Within HSE06 hybrid DFT, a Si atom (bonded to 3 O at 1.66 to 1.84 Å and 1 Hf at 2.80 Å; 1.3 Å from the defect's centre; 0.7 Å into the amorphous SiO2 from the SiO2/HfO2 interface nearest the channel's upper face) at an O vacancy (charge 0; 0.1 Å into the amorphous HfO2 from the SiO2/HfO2 interface nearest the channel's upper face) in a stack of HfO2/SiO2 bilayer on (001) silicon (remark: one small model of the interface; includes a wider rearrangement of the stack; atoms move off their sites) is found to have an intrinsic-atomic-orbital (IAO) charge of Si (ground state) of 1.07 e.